First-principles data

orthorhombic Ge₃O₅F₂ (Immm, orthorhombic) by r²SCAN+rVV10 → calculated density 5.49 g/cm^3, E_compound − E_competing phases 38 meV atom⁻¹, energy of cohesion 4.85 eV atom⁻¹
BaLa3Ru2 (P6/mmm) by DFT-r2SCAN → calculated density 6.89 g/cm^3, energy of cohesion 4.53 eV atom⁻¹, DOS at the Fermi level 0.743 per eV per atom
MgPd2Sb (Fm-3m) by DFT-r2SCAN → calculated density 8.72 g/cm^3, E_compound − E_competing phases 31 meV atom⁻¹, energy of cohesion 3.71 eV atom⁻¹, DOS at the Fermi level 0.30 per eV per atom
tetragonal ReAlSi (P4/nmm, tetragonal) by DFT (LDA) → calculated density 10.11 g/cm^3
Li2ZnS2 (P3m1) by DFT-r2SCAN → calculated density 2.88 g/cm^3, E_compound − E_competing phases 42 meV atom⁻¹, energy of cohesion 3.36 eV atom⁻¹
PbFCl-type strontium bromide fluoride by DFT-r2SCAN → calculated density 4.71 g/cm^3, E_compound − E_competing phases -60 meV atom⁻¹
orthorhombic Li₄In₂O₅ (Cmmm, orthorhombic) by DFT-r2SCAN → calculated density 4.64 g/cm^3, E_compound − E_competing phases 47 meV atom⁻¹, energy of cohesion 4.21 eV atom⁻¹
hexagonal KZnSb (P6₃/mmc, hexagonal) by r²SCAN+rVV10 → calculated density 4.12 g/cm^3, E_compound − E_competing phases -99 meV atom⁻¹, energy of cohesion 2.30 eV atom⁻¹
Li4Sr3AlP2 (R3m) by DFT-r2SCAN → calculated density 2.60 g/cm^3, energy of cohesion 2.85 eV atom⁻¹, DOS at the Fermi level 0.317 per eV per atom
cubic YAu₂Sn (Fm3̄m, cubic), no spin by DFT-r2SCAN → calculated density 11.66 g/cm^3, energy of cohesion 4.26 eV atom⁻¹, DOS at the Fermi level 0.309 per eV per atom
orthorhombic La₃Cu₄Ge₄ (Immm, orthorhombic) by DFT-r2SCAN → calculated density 7.32 g/cm^3, E_compound − E_competing phases 49 meV atom⁻¹, energy of cohesion 4.53 eV atom⁻¹, DOS at the Fermi level 0.28 per eV per atom
hexagonal Zr₂Nb₃Si₃ (P6₃/mcm, hexagonal) by DFT-r2SCAN → calculated density 6.51 g/cm^3, E_compound − E_competing phases 273 meV atom⁻¹, energy of cohesion 6.15 eV atom⁻¹, DOS at the Fermi level 0.85 per eV per atom
cubic MgAuAs (F4̄3m, cubic) by DFT-r2SCAN → calculated density 8.17 g/cm^3, E_compound − E_competing phases 43 meV atom⁻¹, energy of cohesion 3.11 eV atom⁻¹, DOS at the Fermi level 0.11 per eV per atom
β-SrCN2 (R-3m) by r²SCAN+rVV10 → calculated density 3.12 g/cm^3, E_compound − E_competing phases -391 meV atom⁻¹, energy of cohesion 5.82 eV atom⁻¹
orthorhombic silver zinc iodide (Fddd, orthorhombic) by r²SCAN+D4 → calculated density 5.31 g/cm^3, E_compound − E_competing phases 48 meV atom⁻¹
tetragonal LaPtGeSi₂ (P4/nmm, tetragonal) by DFT-r2SCAN → calculated density 8.07 g/cm^3, energy of cohesion 5.32 eV atom⁻¹, DOS at the Fermi level 0.221 per eV per atom
trigonal K₅Na(IO₃)₆ (P3, trigonal) by DFT-r2SCAN → calculated density 4.00 g/cm^3, E_compound − E_competing phases 12 meV atom⁻¹, energy of cohesion 3.12 eV atom⁻¹
ZrTeSe (P21/m) by optB86b-vdW → calculated density 5.89 g/cm^3, E_compound − E_competing phases 10 meV atom⁻¹, DOS at the Fermi level 0.18 per eV per atom
rhombohedral magnesium orthotellurate (R3̄, rhombohedral) by DFT-r2SCAN → calculated density 4.47 g/cm^3, E_compound − E_competing phases -49 meV atom⁻¹, energy of cohesion 4.78 eV atom⁻¹ [lab value: density = 4.47 g/cm³ (rhombohedral Mg3TeO6 type, X-ray density)]
trigonal V₂CS₂ (P3̄m1, trigonal) by r²SCAN+rVV10 → calculated density 4.36 g/cm^3, E_compound − E_competing phases 184 meV atom⁻¹, energy of cohesion 5.63 eV atom⁻¹, DOS at the Fermi level 0.31 per eV per atom
Rh3Sn3Ge4 (Im-3m) by DFT-r2SCAN → calculated density 8.70 g/cm^3, E_compound − E_competing phases 66 meV atom⁻¹, energy of cohesion 4.45 eV atom⁻¹, DOS at the Fermi level 0.37 per eV per atom
cubic ThPtGe (F4̄3m, cubic) by r²SCAN+rVV10 → calculated density 11.55 g/cm^3, E_compound − E_competing phases 134 meV atom⁻¹, energy of cohesion 6.56 eV atom⁻¹
rhombohedral potassium chlorostannate (R3̄, rhombohedral) by r²SCAN+rVV10 → calculated density 2.81 g/cm^3, energy of cohesion 3.26 eV atom⁻¹ [lab value: K2SnCl6 (cubic I1_1, Fm-3m): density = 2.7 g/cm³]
PbF4 (I4/mmm) by optB86b-vdW → calculated density 6.27 g/cm^3, E_compound − E_competing phases 27 meV atom⁻¹ [lab value: density = 6.7 g/cm³ (tetragonal, 298 K)]
WO3 (I-42d) by r²SCAN+rVV10 → calculated density 5.75 g/cm^3, E_compound − E_competing phases 47 meV atom⁻¹, energy of cohesion 6.52 eV atom⁻¹ [lab value: WO3 (P21/c): density = 7.16 g/cm³, cohesive energy = 2439.8 kJ/mol, or 6.3217 eV per atom (standard enthalpy of atomisation at 298 K)]
monoclinic lithium hydrogen carbonate (C2, monoclinic) by DFT-r2SCAN → calculated density 1.86 g/cm^3, E_compound − E_competing phases 29 meV atom⁻¹, energy of cohesion 4.94 eV atom⁻¹
tetragonal YRuSi (P4/nmm, tetragonal) by DFT-r2SCAN → calculated density 6.30 g/cm^3, E_compound − E_competing phases -28 meV atom⁻¹, energy of cohesion 5.91 eV atom⁻¹, DOS at the Fermi level 0.60 per eV per atom
trigonal Ru₂Os₂Ir₃ (P3̄m1, trigonal) by DFT-r2SCAN → calculated density 19.71 g/cm^3, E_compound − E_competing phases 13 meV atom⁻¹, energy of cohesion 7.19 eV atom⁻¹, DOS at the Fermi level 0.75 per eV per atom
monoclinic Cd₂PCl₂ (P2₁/c, monoclinic) by DFT-r2SCAN → calculated density 4.46 g/cm^3, E_compound − E_competing phases 12 meV atom⁻¹, energy of cohesion 2.53 eV atom⁻¹
orthorhombic LaMg₃P₃ (Pnma, orthorhombic) by r²SCAN+rVV10 → calculated density 3.27 g/cm^3, E_compound − E_competing phases 41 meV atom⁻¹, energy of cohesion 3.96 eV atom⁻¹
monoclinic Li₂ZnIn₂O₅ (Cm, monoclinic) by DFT-r2SCAN → calculated density 6.10 g/cm^3, energy of cohesion 4.22 eV atom⁻¹
tetragonal YZrSb (I4/mmm, tetragonal) by r²SCAN+rVV10 → calculated density 6.65 g/cm^3, energy of cohesion 5.33 eV atom⁻¹, DOS at the Fermi level 0.93 per eV per atom